Computed values

Formula & Space group & Theory & Result \\
\hline
calcite-type CdCO$_{3}$ & - & r2SCAN+rVV10 & hole polaron level above the VBM 1.22 eV; hole self-trapping energy 0.44 eV \\
Lu$_{3}$B$_{5}$O$_{12}$ & Pmna, #53 & r²SCAN & hole polaron level above the VBM 2.14 eV; hole self-trapping energy 0.96 eV; O-site self-trapped hole (STH) level above the valence band edge 2.14 eV \\